Ti2Mo2CN(100) surface in I-4m2, No. 119, 6.3 Å slab | GGA-PBEsol | mean distance to the nearest neighbour: 2.003 Å | distance between the film's outermost nuclei: 4.587 Å | shortest distance between two atoms: 1.962 Å
ordered CuIn0.5Al0.5O2 in P-3m1, No. 164 | GGA-PBEsol | mean electron mass: 0.52 m_e